First-principles data

[r2SCAN] CaTiGe2O7 [C2, No. 5]: powder d = 2.87 pm/V, largest d with pump and harmonic polarised alike = 4.94 pm/V, Miller ratio = 0.118 pm/V
[r2SCAN] BaSe2S [P-421m]: powder d = 2.79 pm/V, largest d with pump and harmonic polarised alike = 3.81 pm/V, Miller ratio = 0.018 pm/V
[r2SCAN] Pb3Zn3V2TeO14 [P321, No. 150]: powder d = 4.00 pm/V, largest d with pump and harmonic polarised alike = 5.80 pm/V, Miller ratio = 0.124 pm/V
[r2SCAN] CaAu2F12 [P-4m2, No. 115]: powder d = 0.38 pm/V, largest d with pump and harmonic polarised alike = 0.51 pm/V, Miller ratio = 0.101 pm/V
[r2SCAN] NH4BAsO4F [Cc, No. 9]: powder d = 1.18 pm/V, largest d with pump and harmonic polarised alike = 1.88 pm/V, Miller ratio = 0.334 pm/V
[r2SCAN] BaMg3GeN4 [Cm]: powder d = 10.4 pm/V, largest d with pump and harmonic polarised alike = 20.5 pm/V, Miller ratio = 0.108 pm/V
[r2SCAN] BaTi2O5 [C2]: powder d = 5.57 pm/V, largest d with pump and harmonic polarised alike = 9.87 pm/V, Miller ratio = 0.095 pm/V
[r2SCAN] KAl2(PO4)2F·4H2O [Pba2]: powder d = 0.44 pm/V, largest d with pump and harmonic polarised alike = 0.58 pm/V, Miller ratio = 0.169 pm/V
[r2SCAN] wurtzite ZnO [P63mc, No. 186]: powder d = 11.3 pm/V, largest d with pump and harmonic polarised alike = 23.2 pm/V, Miller ratio = 0.295 pm/V
[r2SCAN] CaBi2TiO6 [R3, No. 146]: powder d = 9.15 pm/V, largest d with pump and harmonic polarised alike = 12.0 pm/V, Miller ratio = 0.094 pm/V
[r2SCAN] CuInSiSe4 [I-4, No. 82]: powder d = 47.2 pm/V, largest d with pump and harmonic polarised alike = 64.5 pm/V, Miller ratio = 0.167 pm/V
[r2SCAN] AgBiMo2O8 [I-4m2, No. 119]: powder d = 6.76 pm/V, largest d with pump and harmonic polarised alike = 9.24 pm/V, Miller ratio = 0.155 pm/V
[r2SCAN] YNbPt2Sn2 [Pmn21, No. 31]: powder d = 31.2 pm/V, largest d with pump and harmonic polarised alike = 52.3 pm/V, Miller ratio = 0.006 pm/V
[r2SCAN] ErScS3 [Pnma, No. 62]: powder d = 0.00 pm/V, largest d with pump and harmonic polarised alike = 0.00 pm/V
[r2SCAN] CaGe4O9 [C2, No. 5]: powder d = 0.41 pm/V, largest d with pump and harmonic polarised alike = 0.64 pm/V, Miller ratio = 0.034 pm/V
[r2SCAN] BiMg2GaO6 [R3, No. 146]: powder d = 8.55 pm/V, largest d with pump and harmonic polarised alike = 13.5 pm/V, Miller ratio = 0.184 pm/V
[r2SCAN] CaAu2SnSe4 [I222, No. 23]: powder d = 12.7 pm/V, largest d with pump and harmonic polarised alike = 17.4 pm/V, Miller ratio = 0.053 pm/V
[r2SCAN] Ag2GaBO4 [I-4, No. 82]: powder d = 11.0 pm/V, largest d with pump and harmonic polarised alike = 15.0 pm/V, Miller ratio = 0.254 pm/V
[r2SCAN] Mo2Se3S [P3m1]: powder d = 11.5 pm/V, largest d with pump and harmonic polarised alike = 24.7 pm/V, Miller ratio = 0.007 pm/V
[r2SCAN] orthorhombic MgGeN2 [Pna21]: powder d = 1.76 pm/V, largest d with pump and harmonic polarised alike = 2.06 pm/V, Miller ratio = 0.037 pm/V
[r2SCAN] Ti2Pt2AlSb [I-42d]: powder d = 62.5 pm/V, largest d with pump and harmonic polarised alike = 85.4 pm/V, Miller ratio = 0.012 pm/V
[r2SCAN] Ag2MgTiSe4 [I-4]: powder d = 61.0 pm/V, largest d with pump and harmonic polarised alike = 83.3 pm/V, Miller ratio = 0.230 pm/V
[r2SCAN] ordered CdSe0.5S0.5 [P3m1, No. 156]: powder d = 10.4 pm/V, largest d with pump and harmonic polarised alike = 21.9 pm/V, Miller ratio = 0.089 pm/V
[r2SCAN] 10H-SiC [P3m1, No. 156]: powder d = 5.94 pm/V, largest d with pump and harmonic polarised alike = 9.81 pm/V, Miller ratio = 0.034 pm/V
[r2SCAN] Sr4BiPO [I4mm, No. 107]: powder d = 6.16 pm/V, largest d with pump and harmonic polarised alike = 9.35 pm/V, Miller ratio = 0.026 pm/V
[r2SCAN] KHC4O4Cl2 [P1, No. 1]: powder d = 0.31 pm/V, largest d with pump and harmonic polarised alike = 0.60 pm/V, Miller ratio = 0.067 pm/V
[r2SCAN] Ba3Pb2(BO3)3Cl [C2221, No. 20]: powder d = 0.81 pm/V, largest d with pump and harmonic polarised alike = 1.10 pm/V, Miller ratio = 0.048 pm/V
[r2SCAN] Ba2ZnHfS5 [Cmc21]: powder d = 2.08 pm/V, largest d with pump and harmonic polarised alike = 3.19 pm/V, Miller ratio = 0.020 pm/V
[r2SCAN] Na3Y(CO3)3 [Ama2, No. 40]: powder d = 0.75 pm/V, largest d with pump and harmonic polarised alike = 1.26 pm/V, Miller ratio = 0.221 pm/V
[r2SCAN] Sr2MgP2 [Cmc21]: powder d = 3.64 pm/V, largest d with pump and harmonic polarised alike = 6.25 pm/V, Miller ratio = 0.018 pm/V
[r2SCAN] Cu3P11 [Cm, No. 8]: powder d = 42.0 pm/V, largest d with pump and harmonic polarised alike = 69.9 pm/V, Miller ratio = 0.028 pm/V
[r2SCAN] In2Se5 [Cc, No. 9]: powder d = 38.3 pm/V, largest d with pump and harmonic polarised alike = 91.9 pm/V, Miller ratio = 0.127 pm/V